formula; symmetry; case; functional; result
KMgN₂Sc; P-4m2, no. 115; -; r2SCAN; mean electron mass 0.42 electron masses
Hf₃S₁₀Zr₂; -; atomically thin sheet, +1.5% uniaxial strain along the shortest lattice vector; PBEsol; theoretical smallest direct gap 1.093 eV